r²SCAN-L gives a neutral Si vacancy in Ta4AlSi in P4/mcc (24-atom cell, from the pure elements) (remark: doubtful: it includes the strain energy of another functional's geometry) a ΔEf of 3.11 eV.
DFT-PBEsol gives a neutral Pt-on-Au antisite in PtAu in P4/nmm (36-atom cell, Pt-rich) a ΔEf of 0.19 eV.
optB88-vdW predicts that the neutral palladium vacancy (VPd) (site 3 of 3) in Ca6Pd5Ag in Cmmm, no. 65 (36-atom cell, from the pure elements) (remark: doubtful: it includes the strain energy of another functional's geometry) has a ΔEf of 1.52 eV.
DFT-PBEsol predicts that the neutral yttrium vacancy (VY) in YAu2Si2 in I4/mmm, no. 139 (25-atom cell, from the pure elements) has a ΔEf of 3.76 eV.
DFT (LDA) gives the neutral aluminum vacancy (VAl) (site 1 of 2) in Ga2AlP3 in Pm, no. 6 (24-atom cell, from the pure elements) (remark: doubtful: it includes the strain energy of another functional's geometry) a ΔEf of 4.85 eV.
DFT-HSE06 predicts that a neutral scandium-on-aluminum antisite defect (ScAl) in Sc6Al2CN in Fm-3m, no. 225 (40-atom cell, from the pure elements) (remark: doubtful: it includes the strain energy of another functional's geometry) has a ΔEf of 3.37 eV.
DFT-r2SCAN gives a neutral Se-on-P antisite in SrLaPSe in R3m (28-atom cell, from the pure elements) (remark: doubtful) a ΔEf of -1.39 eV.
r²SCAN+D3(BJ)-ATM predicts that the neutral gallium vacancy (VGa) in Mg3Pt2PdGa3 in P31m, no. 157 (27-atom cell, from the pure elements) has a ΔEf of 1.43 eV.
OFR2 gives a neutral magnesium-on-gallium antisite defect (MgGa) in MgGa12 in Im-3, no. 204 (26-atom cell, Mg-rich) (remark: doubtful: it includes the strain energy of another functional's geometry) a ΔEf of -0.31 eV.
vdW-DF3-opt2 predicts that a neutral platinum-on-magnesium antisite defect (PtMg) in Mg2Pt3Si in R-3m, no. 166 (24-atom cell, from the pure elements) has a ΔEf of 1.23 eV.
PET-OMAD-S+D3(BJ) (machine-learned potential) gives a neutral antimony-on-aluminum antisite defect (SbAl) in Ga4AlSb5 in I-4m2, no. 119 (50-atom cell, from the pure elements) a ΔEf of 1.10 eV.
optPBE-vdW predicts that the neutral zinc vacancy (VZn) (site 2 of 2) in BaSrZn2 in R3m, no. 160 (28-atom cell, from the pure elements) (remark: doubtful: it includes the strain energy of another functional's geometry) has a ΔEf of 0.85 eV.
DFT (LDA) predicts that the neutral nickel vacancy (VNi) in IrNiGe2Si2 in R-3m, no. 166 (24-atom cell, from the pure elements) (remark: doubtful: it includes the strain energy of another functional's geometry) has a ΔEf of 1.98 eV.
DFT-HSE06 predicts that a neutral Se vacancy (site 3 of 5) in Mo4SSe5Te2 in P1 (24-atom cell, from the pure elements) (remark: doubtful: it includes the strain energy of another functional's geometry) has a ΔEf of 3.33 eV.
DFT-HSE06 gives the neutral argon interstitial (Ar_i) in silica in Cmc2_1, no. 36 (24-atom cell, O-rich) a ΔEf of 0.34 eV.
DFT-PBEsol predicts that the neutral silver vacancy (VAg) (14-fold site) in Mg3Ag4Al in R-3m, no. 166 (32-atom cell, from the pure elements) has a ΔEf of 0.87 eV.